We ran PBEsol on cubic Co8NbS8 in Fm-3m and found that its volume per atom is 14.2 A^3/atom. When orthorhombic RbMn2AsS in Pnma is calculated with r²SCAN+rVV10, the volume per atom is 22.9 A^3/atom. We ran r²SCANh on orthorhombic Sr3GeH2 in Cmcm and found that its volume per atom is 25.4 A^3/atom. When CsBeF3 in Pnma is calculated with HSE06, the theoretical energy gap is 9.13 eV.